DFT results

r2SCAN+rVV10 predicts that the band of the bend of CH bonded to two C and Ru (mixed with the C-C stretch of CH bonded to two C and Ru; the highest in wavenumber of 3 such; 2 modes per cell) at the reacting site before the step O-H* + O-Ru(EtCp)* → (O)2Ru* + EtCpH (earlier: Ru(EtCp)(dmpd) binds at O-H and loses dmpd as Hdmpd; dmpd = 2,4-dimethylpentadienyl) on amorphous SiO2 with 4.1 OH per nm² (1.5 nm² cell) (remark: one small patch, and a learned potential made the glass) has a fraction of the band's vibrational character from the assigned motion of 45 %.
r2SCAN+rVV10 gives the band of the bend of CH bonded to two C and Pt (mixed with the C-C stretch of CH bonded to two C and Pt; rock of CH3 bonded to C; the 4th highest in wavenumber of 7 such; one mode per cell) at the reacting site after the step Pt(MeCp)Me3 → Pt(MeCp)Me2* + Me* on Ru(0001), with a quarter layer of O in hcp hollows (2×2) (1.0 nm² cell) (remark: the product may have lower forms) a fraction of the band's vibrational character from the assigned motion of 55 %.
r2SCAN+rVV10 predicts that the band of the skeletal bend at CH bonded to two C and two Mo (one mode per cell) at the reacting site after the step Pt(MeCp)Me3 → Pt(MeCp)Me2* + Me* on uncovered (110) face of molybdenum (1.1 nm² cell) (remark: other bonds also changed, which the equation doesn't show; the product may have lower forms) has a fraction of the band's vibrational character from the assigned motion of 19 %.
r2SCAN+rVV10 predicts that the band of the antisymmetric Hf-O stretch of OH bonded to two Hf (mixed with the symmetric Hf-O stretch of OH bonded to two Hf; Hf-O stretch of OH bonded to two Hf; 2 modes per cell) at the reacting site after the step O-H* + O-HfCl3* → (O)2HfCl2* + HCl (earlier: HfCl4 binds at O-H and loses Cl as HCl; one surface proton had also moved) on hydroxylated m-HfO2(001) with 7.6 bridging OH/nm² (1.1 nm² cell) (remark: the product may have lower forms; less sure, as it couples to atoms that were held) has a fraction of the band's vibrational character from the assigned motion of 45 %.
r2SCAN+rVV10 predicts that the band of the wag of SiH2 bonded to two O (mixed with the antisymmetric Si-O stretch of O bonded to Ga and Si; one mode per cell) at the reacting site after the step O-H* + O-SiH3* → (O)2SiH2* + H2 (earlier: SiH3(NiPr2) binds at O-H and loses NiPr2 as HNiPr2) on a-InGaZnO4 surface at a coverage of 6.9 OH/nm² (1.2 nm² cell) (remark: one small patch, and a learned potential made the glass; the product may have lower forms) has a fraction of the band's vibrational character from the assigned motion of 54 %.
r2SCAN+rVV10 gives the band of the rock of CH3 bonded to N (mixed with the motion of the slab's own bonds; Al-N stretch of N bonded to Al and two C; the 4th highest in wavenumber of 4 such; one mode per cell) at the reacting site after the step SiMe3(NMe2) → SiMe3* + NMe2* on uncovered (111) face of aluminum (1.1 nm² cell) (remark: the product may have lower forms) a fraction of the band's vibrational character from the assigned motion of 26 %.
r2SCAN+rVV10 gives the band of the skeletal bend at CH bonded to two C and Ru (mixed with the bend of CH bonded to two C and Ir; skeletal bend at Ru bonded to five C and three Ir; the higher in wavenumber of 2 such; 2 modes per cell) at the reacting site after the step RuCp2 → Ru(C5H5)* + C5H5* on uncovered (111) face of iridium (1.0 nm² cell) (remark: the product may have lower forms) a fraction of the band's vibrational character from the assigned motion of 39 %.
r2SCAN+rVV10 gives the band of the rock of NH2 bonded to Si (the higher in wavenumber of 2 such; 4 modes per cell) at the reacting site after the step N-MoF5* + N2H4 → N-MoF4(NHNH2)* + HF (earlier: MoF6 binds at N-H and loses F as HF; one surface proton had also moved) on β-Si3N4(0001) surface terminated with 6.0 NH2 and 6.0 NH per nm² (1.5 nm² cell) (remark: the product may have lower forms) a fraction of the band's vibrational character from the assigned motion of 75 %.
r2SCAN+rVV10 gives the band of the skeletal bend at N bonded to two C, Ge and Hf (mixed with the skeletal bend at Ge bonded to three Ge and N; rock of CH3 bonded to C; the highest in wavenumber of 3 such; one mode per cell) at the reacting site after the step Hf(NEtMe)4 → Hf(NEtMe)3* + NEtMe* on clean p(2×2)-reconstructed Ge(100) surface with asymmetric dimers (1.3 nm² cell) (remark: the product may have lower forms) a fraction of the band's vibrational character from the assigned motion of 34 %.
r2SCAN+rVV10 predicts that the band of the bend of CH bonded to two C and Hf (mixed with the C-C stretch of CH bonded to two C; C-C stretch of CH3 bonded to C; the 3rd highest in wavenumber of 8 such; one mode per cell) at the reacting site after the step O-H* + Hf(MeCp)2Me(OMe) → O-Hf(MeCp)2(OMe)* + CH4 on hydroxylated α-Al2O3(0001) surface with 15.3 bridging OH groups per nm² (1.4 nm² cell) (remark: the product may have lower forms) has a fraction of the band's vibrational character from the assigned motion of 39 %.
r2SCAN+rVV10 gives the band of the twist of CH2 bonded to C and N (mixed with the rock of CH3 bonded to C; wag of CH2 bonded to C and N; 6 modes per cell) at the reacting site after the step Si-H* + Hf(NEt2)4 → Si-Hf(NEt2)3* + HNEt2 on H–Si(100)(2×1) with one Si–H bond per dimer atom (1.2 nm² cell) (remark: the product may have lower forms) a fraction of the band's vibrational character from the assigned motion of 63 %.